Q: What does binary-encounter-Bethe (BEB) theory on G0W0 levels//ωB97X-D3(BJ) give for gaseous NHEt (name: ethylaminyl radical) (remark: not checked against measurements)?
A: The electron energy at the peak of the ionization cross section is 76 eV.

Task: estimate the binary-encounter-Bethe (BEB) theory on G0W0 levels//ωB97X-D3(BJ) result for gaseous (SiF3)2O (name: hexafluorodisiloxane) (remark: not checked against measurements).
Answer: electron energy at the peak of the ionization cross section 116 eV

Task: estimate the binary-encounter-Bethe (BEB) theory on G0W0 levels//ωB97X-D3(BJ) result for gaseous InMe3(C2H4) (name: (ethylene)trimethylindium) (remark: not checked against measurements).
Answer: electron energy at the peak of the ionization cross section 72 eV

Q: What does binary-encounter-Bethe (BEB) theory on G0W0 levels//ωB97X-D3(BJ) give for gaseous GaCl2(Me-amd) (name: dichloro(N,N'-dimethylacetamidinato)gallium) (remark: not checked against measurements)?
A: The electron energy at the peak of the ionization cross section is 75 eV.

Task: estimate the binary-encounter-Bethe (BEB) theory on G0W0 levels//ωB97X-D3(BJ) result for gaseous AlMe2Br (name: bromodimethylaluminium) (remark: not checked against measurements).
Answer: electron energy at the peak of the ionization cross section 64 eV

Task: estimate the binary-encounter-Bethe (BEB) theory on G0W0 levels//ωB97X-D3(BJ) result for gaseous GaHF2 (name: difluorohydridogallium) (remark: not checked against measurements).
Answer: electron energy at the peak of the ionization cross section 114 eV

Task: estimate the binary-encounter-Bethe (BEB) theory on G0W0 levels//ωB97X-D3(BJ) result for gaseous BHEt2 (name: diethylborane) (remark: not checked against measurements).
Answer: electron energy at the peak of the ionization cross section 71 eV

Task: estimate the binary-encounter-Bethe (BEB) theory on G0W0 levels//ωB97X-D3(BJ) result for gaseous SiH2(NsBu2) (name: (di-sec-butylamido)dihydridosilicon) (remark: not checked against measurements).
Answer: electron energy at the peak of the ionization cross section 70 eV